SiH2Cl2* → SiH2Cl* + Cl* on Mo(111); optB88-vdW//rev-vdW-DF2 (remark: the same calculation in rev-vdW-DF2 missed its lab check; it probably has a faster way to split); activation barrier from the adsorbed reactant 0.06 eV; energy of the transition state relative to the gas-phase reactant -1.89 eV
reaction Ru(CH3)Cp(CO)* → RuCp(CO)* + CH3* on Ru(0001); optB88-vdW//rev-vdW-DF2 (remark: the same calculation in rev-vdW-DF2 missed its lab check); activation barrier from the adsorbed reactant 0.05 eV
cyclo[C(CH2CH3)CH2CH2CH2CH]* → cyclo[C(CH2CH3)CH2CH2CHCH]* + H* on Ir(211); RPBE//rev-vdW-DF2; activation barrier from the adsorbed reactant 0.32 eV; energy of the transition state relative to the gas-phase reactant -0.46 eV
CH2OH* → HCHO* + H* on Rh(111); r2SCAN+rVV10//rev-vdW-DF2 (remark: the same calculation in rev-vdW-DF2 missed its lab check; the slab's lower magnetic state isn't used); activation barrier from the adsorbed reactant 0.79 eV